PbSi2 [C2/m], +1.6% biaxial strain in the (001) plane, other dimensions held by DFT (PBE) → density of electronic states g(E) within roughly 0.2 eV on either side of the Fermi level 0.095 states/eV per atom, elastic strain energy 5.276 meV per atom, mean in-plane normal stress in the tension-positive convention 1.922 GPa
Hf3InN4 [Pm-3m] by PW91 → density of electronic states g(E) within roughly 0.2 eV on either side of the Fermi level 0.276 states/eV per atom